Calculated properties

WSSe (space group P3m1), +2.4% biaxial strain in the (0001) plane by DFT (LDA) => average electron effective mass 0.41 mₑ
LuScF₆ (space group P3̄m1) by SevenNet-l3i5+D3(BJ) (machine-learned potential) (remark: without LO-TO splitting) => highest-frequency Γ mode without LO–TO splitting 598 cm⁻¹
AgI (space group F-43m) by PBE+D3(BJ) => average electronic part of the relative permittivity 5.127 [experimental value: electronic permittivity = 4.9 (zincblende)]
Ge3SiO8 (space group P2), +1% biaxial strain in the (001) plane by rigid-ion Morse (force field) => strain energy Es 1.827 meV/atom, direction-averaged in-plane stress σip (positive for tension) 3.092 GPa